Computed values

Crystal & System & Functional & Remark & Solution energy (taking up bixbyite Dy2O3 and giving off monoclinic HfO2) [eV per Dy] \\
\hline
unsupported 6-cation-layer HfO2 (001) slab cleaved from the monoclinic P21/c phase & 2×1 cell, bare, doped with 2 Dy for Hf and 1 O vacancy per 53 Å² cell, dopants in the outermost cation layer & one-shot HSE06 on r²SCAN+rVV10 orbitals and geometries & not checked against measurements & -0.140 \\